{"formula": "Ga2Al4N5P", "sg": "P3m1", "xc": "rSCAN", "electronic density of states near the Fermi level (within about 0.4 eV) [states/eV per atom]": 0.042}
{"formula": "Sr2CaSnTe4 (strontium calcium tin telluride)", "sg": "P2/m, #10", "case": "neutral Sr vacancy (site 1 of 2), supercell size: 32 atoms, reference: pure elements", "xc": "LDA", "remark": "doubtful: it includes the strain energy of another functional's geometry", "formation energy [eV]": 4.88}